1. (101)-oriented Zr2NbC surface (C2/m): r2SCAN meta-GGA work function φ 3.48 eV